crystal	symmetry	case	method	remark	result
Ag (silver)	Im$\bar{3}$m	-	DFT-LDA	doubtful	total energy relative to the hexagonal close-packed (A3) phase 27.25 meV/atom
Ti$_3$Ge$_2$Si	P6$_3$/mmc	-	PET-MAD-S 1.6 (machine-learned potential)	-	C$_{44}$ 108.4 GPa
SiWO$_5$	Pm	+1.5% biaxial strain in (001), no Poisson relaxation	GGA-PBEsol	-	calculated VBM–CBM gap 2.5 eV
LuAlO3	P63/mmc	-1% biaxial strain in the (10-10) plane	r²SCAN	-	E(ε) − E(0) 2.542 meV/atom; average in-plane stress (σ$_{xx}$ + σ$_{yy}$)/2 (tensile > 0) -3.273 GPa